formula & symmetry & method & longitudinal sound speed in the polycrystalline material [km/s] & vt (polycrystal) [km/s] & ΘD (elastic) [K] & expt. \\
\hline
cubic Ta & Im-3m & SevenNet-l3i5 (machine-learned potential) & 3.706 & 1.140 & 146.7 & longitudinal speed of sound = 4.1 km/s (polycrystal, 293 K), transverse speed of sound = 2.03 km/s, Debye temperature = 231 K (calorimetric, low-temperature limit, normal state) \\